Calculated properties

Crystal; Symmetry; Method; Result
Zr3UN4; P2/c, #13; r²SCAN; "shortest Zr–N bond length 2.29 angstrom; shortest U–N bond length 2.35 angstrom"
AmRaF5; C2/c, #15; r²SCAN; "shortest Am–F bond length 2.35 angstrom; shortest Ra–F bond length 2.77 angstrom"
Cu2HoGe2; I4/mmm, #139; r²SCAN; "shortest Cu–Ge bond length 2.41 angstrom; shortest Ho–Ge bond length 3.08 angstrom"
Bi2Pd9Sb; P4/mmm, #123; r²SCAN; "nearest-neighbour spacing d(Pd–Pd) 2.82 angstrom; shortest Pd–Sb bond length 2.82 angstrom; shortest Pd–Bi bond length 2.89 angstrom"
Cs2Tl4O7; P-31m; r²SCAN; "shortest Tl–O bond length 2.14 angstrom; shortest Cs–O bond length 3.19 angstrom"
cesium manganese bromide; R-3m, #166; r2SCAN+U+rVV10; "shortest Mn–Br bond length 2.67 angstrom; shortest Cs–Br bond length 3.80 angstrom"
CuCeGe; P63/mmc, #194; r²SCAN; "shortest Cu–Ge bond length 2.46 angstrom; shortest Ce–Cu bond length 3.18 angstrom"
MnZr4Se8; C2/m; r²SCAN; "shortest Mn–Se bond length 2.67 angstrom; shortest Zr–Se bond length 2.67 angstrom"
Cu5Ni4Co; C2/m, #12; r²SCAN; "shortest Co–Ni bond length 2.43 angstrom; shortest Ni–Cu bond length 2.46 angstrom; nearest-neighbour spacing d(Cu–Cu) 2.47 angstrom"
C2H2BrN3Zn; P21/c, #14; r2SCAN+rVV10; "shortest C–H bond length 1.08 angstrom; shortest C–N bond length 1.32 angstrom; shortest Zn–N bond length 1.99 angstrom; shortest Zn–Br bond length 2.35 angstrom"
ZnSc2Sb; Amm2, #38; r²SCAN; "shortest Zn–Sb bond length 2.74 angstrom; shortest Sc–Zn bond length 2.75 angstrom"
sodium tantalate; Cmcm, #63; r²SCAN; "shortest Ta–O bond length 1.98 angstrom; shortest Na–O bond length 2.38 angstrom"
AlCu3Ca4; Pmm2, #25; r²SCAN; "nearest-neighbour spacing d(Cu–Cu) 2.44 angstrom; shortest Cu–Al bond length 2.47 angstrom; shortest Ca–Cu bond length 2.99 angstrom; shortest Ca–Al bond length 3.13 angstrom"
SnZnCaSr; F-43m, #216; r²SCAN; "shortest Ca–Zn bond length 3.36 angstrom; shortest Sr–Sn bond length 3.36 angstrom"
CaAuGa; Pnma; r²SCAN; "shortest Au–Ga bond length 2.64 angstrom; shortest Ca–Au bond length 3.08 angstrom"
Na4P4O8N4H4·2H2O; C2/c, #15; r²SCAN; "shortest O–H bond length 0.97 angstrom; shortest N–H bond length 1.02 angstrom; shortest P–O bond length 1.50 angstrom; shortest Na–O bond length 2.29 angstrom"
In2BiRbI6; R3, #146; r2SCAN+rVV10; "shortest Bi–I bond length 3.05 angstrom; shortest In–I bond length 3.30 angstrom; shortest Rb–I bond length 3.63 angstrom"
CsTl2Cu2F7; Immm; r²SCAN; "shortest Cu–F bond length 1.86 angstrom; shortest Tl–F bond length 2.68 angstrom; shortest Cs–F bond length 2.94 angstrom"
GdBi3Cr4O12; Pm; r2SCAN+U; "shortest Cr–O bond length 1.98 angstrom; shortest Bi–O bond length 2.28 angstrom; shortest Gd–O bond length 2.30 angstrom"
Zn16CuHf2; R3m, #160; r²SCAN; "nearest-neighbour spacing d(Zn–Zn) 2.45 angstrom; shortest Cu–Zn bond length 2.56 angstrom; shortest Hf–Cu bond length 2.93 angstrom; shortest Hf–Zn bond length 2.97 angstrom"
tetragonal boropollucite CsSi2BO6; -; r²SCAN; "shortest B–O bond length 1.47 angstrom; shortest Si–O bond length 1.60 angstrom; shortest Cs–O bond length 3.16 angstrom"
Ca4Pd5P5; Cmcm; r²SCAN; "nearest-neighbour spacing d(P–P) 2.22 angstrom; shortest Pd–P bond length 2.33 angstrom; shortest Ca–Pd bond length 3.06 angstrom; shortest Ca–P bond length 3.07 angstrom"
C13H14FNO6; P-1; r2SCAN+rVV10; "shortest C–H bond length 1.08 angstrom; shortest C–O bond length 1.20 angstrom; shortest O–N bond length 1.23 angstrom; nearest-neighbour spacing d(C–C) 1.38 angstrom; shortest C–F bond length 1.38 angstrom"
Hf2Zr6Fe; P-62m; r²SCAN; "shortest Zr–Fe bond length 2.62 angstrom; shortest Hf–Zr bond length 3.06 angstrom"